Calculated properties

Q: What does r2SCAN+D4 give for the (101) face of Bi2TeSe6 (C2/m) (remark: perhaps lowered by a distortion)?
A: The surface energy is 0.2 J/m².

Q: What does DFT-r2SCAN give for Ba12V4O19 (C2/m)?
A: The energy of formation is -2.9 eV per atom.

Q: What does DD-r2SCANH with spin-orbit coupling give for CdZn4S5 (Cmc21)?
A: The excess of the least direct gap over the band gap by DD-r2SCANH is 0.00 eV.

Task: estimate the DFT-r2SCAN result for a neutral Cr vacancy in Rh2CrIn (Fm-3m).
Answer: change of the net moment by a vacancy 3.64 μB

Task: estimate the DFT-HSE06 result for elpasolite cesium sodium gadolinium chloride.
Answer: calculated least direct gap 6.33 eV

Task: estimate the DFT-r2SCAN result for Ag3In2 (P-3m1).
Answer: energy of formation 0.0 eV per atom

Task: estimate the DFT-r2SCAN result for NdSbSe (Pnma).
Answer: energy of formation -1.6 eV per atom

Task: estimate the DFT-r2SCAN result for Hf3TaN4 (Pm-3m).
Answer: bulk modulus 299 GPa